First-principles data

| compound | case | functional | result |
|---|---|---|---|
| ordered Mg0.5Zn0.5F2 | (100)-cut slab, ~13 Å slab cut parallel to the {110} planes of the tetragonal parent structure | PBE+U | electron affinity 4.6 eV |
| litharge (PbO) | 2D form, 2L | rev-vdW-DF2 | mean nearest-neighbor separation 2.338 Å; thickness between the outermost atoms 7.549 Å; mean layer spacing 5.142 Å |